gaseous FeI3 was studied in PBE0-D3(BJ), where its energy of the broken-symmetry quartet relative to the sextet equals 40.4 kJ/mol.